Computed values

| Formula | Space group | Functional | Remark | Result |
|---|---|---|---|---|
| ZrS2 | P63mc | r²SCAN+rVV10 and r²SCAN | signs depend on the cell's orientation | piezoelectric strain coefficient (d15) -9.9 pC/N; piezoelectric strain coefficient (d31) 0.2 pC/N; piezoelectric strain coefficient (d33) 0.2 pC/N |
| SrTeSe2 | Pmn21 | r²SCAN+rVV10 and r²SCAN | signs depend on the cell's orientation | piezoelectric strain coefficient (d15) -21.7 pC/N; piezoelectric strain coefficient (d24) 11.7 pC/N; piezoelectric strain coefficient (d31) -34.0 pC/N; piezoelectric strain coefficient (d32) 0.6 pC/N; piezoelectric strain coefficient (d33) 12.0 pC/N |
| RbGeB3O7 | Pna21 | r²SCAN | signs depend on the cell's orientation | piezoelectric strain coefficient (d15) 6.1 pC/N; piezoelectric strain coefficient (d24) 3.2 pC/N; piezoelectric strain coefficient (d31) 0.1 pC/N; piezoelectric strain coefficient (d32) 2.9 pC/N; piezoelectric strain coefficient (d33) -1.5 pC/N |
| Ag2CdSiSe2S2 | Fmm2 | r²SCAN | signs depend on the cell's orientation | piezoelectric strain coefficient (d15) -12.8 pC/N; piezoelectric strain coefficient (d24) 16.2 pC/N; piezoelectric strain coefficient (d31) -4.9 pC/N; piezoelectric strain coefficient (d32) 4.8 pC/N; piezoelectric strain coefficient (d33) 0.2 pC/N |
| BaSrAgBi | F-43m | r²SCAN+rVV10 and r²SCAN | signs depend on the cell's orientation | piezoelectric strain coefficient (d14) 2.7 pC/N |
| Ba5As2O2 | Ima2 | r²SCAN+rVV10 and r²SCAN | signs depend on the cell's orientation | piezoelectric strain coefficient (d15) -8.5 pC/N; piezoelectric strain coefficient (d24) -5.2 pC/N; piezoelectric strain coefficient (d31) -16.3 pC/N; piezoelectric strain coefficient (d32) -4.6 pC/N; piezoelectric strain coefficient (d33) 21.7 pC/N |
| CrMoO4 | I41md | r²SCAN+U and HSE06 | signs depend on the cell's orientation | piezoelectric strain coefficient (d15) -2.6 pC/N; piezoelectric strain coefficient (d31) 1.6 pC/N; piezoelectric strain coefficient (d33) -6.0 pC/N |
| Cs2Al2Si3O10 | Fdd2 | r²SCAN | signs depend on the cell's orientation | piezoelectric strain coefficient (d15) 7.4 pC/N; piezoelectric strain coefficient (d24) -9.2 pC/N; piezoelectric strain coefficient (d31) -0.1 pC/N; piezoelectric strain coefficient (d32) 0.5 pC/N; piezoelectric strain coefficient (d33) 3.5 pC/N |
| Bi4Te3Se3 | R3m | r²SCAN+rVV10 and r²SCAN | signs depend on the cell's orientation | piezoelectric strain coefficient (d15) -12.5 pC/N; piezoelectric strain coefficient (d22) -4.1 pC/N; piezoelectric strain coefficient (d31) 0.6 pC/N; piezoelectric strain coefficient (d33) -7.7 pC/N |
| Ag2In2TeS3 | C2 | r²SCAN+rVV10 and r²SCAN | signs depend on the cell's orientation | piezoelectric strain coefficient (d34) 14.7 pC/N; piezoelectric strain coefficient (d36) 9.1 pC/N |
| Al4B6O15 | R3 | r²SCAN | signs depend on the cell's orientation | piezoelectric strain coefficient (d11) 0.2 pC/N; piezoelectric strain coefficient (d14) 0.4 pC/N; piezoelectric strain coefficient (d15) 0.3 pC/N; piezoelectric strain coefficient (d22) -1.3 pC/N; piezoelectric strain coefficient (d31) -0.2 pC/N; piezoelectric strain coefficient (d33) 0.2 pC/N |
| BeCdGe2P4 | I-4 | r²SCAN | signs depend on the cell's orientation | piezoelectric strain coefficient (d14) 0.9 pC/N; piezoelectric strain coefficient (d15) 0.1 pC/N; piezoelectric strain coefficient (d31) 0.6 pC/N; piezoelectric strain coefficient (d36) 1.5 pC/N |
| CeHf3O8 | P1 | r²SCAN | signs depend on the cell's orientation | piezoelectric strain coefficient (d21) -2.5 pC/N; piezoelectric strain coefficient (d22) -3.0 pC/N; piezoelectric strain coefficient (d23) -1.7 pC/N; piezoelectric strain coefficient (d24) 10.2 pC/N; piezoelectric strain coefficient (d25) 7.1 pC/N; piezoelectric strain coefficient (d26) 8.5 pC/N |
| Ag2CuPO4 | P1 | r²SCAN | signs depend on the cell's orientation | piezoelectric strain coefficient (d11) -1.8 pC/N; piezoelectric strain coefficient (d12) 9.5 pC/N; piezoelectric strain coefficient (d13) -8.5 pC/N; piezoelectric strain coefficient (d14) -3.9 pC/N; piezoelectric strain coefficient (d15) -0.1 pC/N; piezoelectric strain coefficient (d16) 11.0 pC/N |
| V4Mo2O13 | P1 | r²SCAN+U and HSE06 | signs depend on the cell's orientation | piezoelectric strain coefficient (d21) 0.3 pC/N; piezoelectric strain coefficient (d22) -1.4 pC/N; piezoelectric strain coefficient (d23) 0.4 pC/N; piezoelectric strain coefficient (d24) 0.4 pC/N; piezoelectric strain coefficient (d25) 0.3 pC/N; piezoelectric strain coefficient (d26) -1.8 pC/N |
| gamma-Li2BeSiO4 | - | r²SCAN | signs depend on the cell's orientation | piezoelectric strain coefficient (d14) 2.1 pC/N; piezoelectric strain coefficient (d25) 2.0 pC/N; piezoelectric strain coefficient (d36) 1.7 pC/N |
| Mg4B6O13 | I-43m | r²SCAN | signs depend on the cell's orientation | piezoelectric strain coefficient (d14) 1.3 pC/N |
| Sr5Zr3F22 | P21212 | r²SCAN | signs depend on the cell's orientation | piezoelectric strain coefficient (d14) -0.1 pC/N; piezoelectric strain coefficient (d25) -3.0 pC/N; piezoelectric strain coefficient (d36) 1.8 pC/N |
| YAgTeSe | P21 | r²SCAN+rVV10 and r²SCAN | signs depend on the cell's orientation | piezoelectric strain coefficient (d34) 6.2 pC/N; piezoelectric strain coefficient (d36) 0.0 pC/N |
| NbPtGa | F-43m | r²SCAN | signs depend on the cell's orientation | piezoelectric strain coefficient (d14) 1.9 pC/N |
| CdTe | P6422 | r²SCAN+rVV10 and r²SCAN | signs depend on the cell's orientation | piezoelectric strain coefficient (d14) 15.9 pC/N |
| Cu2MoSe4 | I-42m | r²SCAN+rVV10 and r²SCAN | signs depend on the cell's orientation | piezoelectric strain coefficient (d14) -5.8 pC/N; piezoelectric strain coefficient (d36) 1.7 pC/N |
| Ca8PtN4 | F-43m | r²SCAN | signs depend on the cell's orientation | piezoelectric strain coefficient (d14) -19.4 pC/N |
| BiAs2S4 | P1 | r²SCAN+rVV10 and r²SCAN | signs depend on the cell's orientation | piezoelectric strain coefficient (d21) 10.2 pC/N; piezoelectric strain coefficient (d22) -29.7 pC/N; piezoelectric strain coefficient (d23) 7.1 pC/N; piezoelectric strain coefficient (d24) -38.5 pC/N; piezoelectric strain coefficient (d25) -8.7 pC/N; piezoelectric strain coefficient (d26) 11.9 pC/N |